Within PET-MAD (a learned potential), B hopping along Si²⁺-O-Si⁴⁺ at a Si(001)/SiO2 interface, model A (across 27: Si-O-Si 161°) with charge +1 is found to have a defect formation energy relative to the atom in c-Si and an equally charged host of 2.33 eV and an activation energy for migration of 1.64 eV.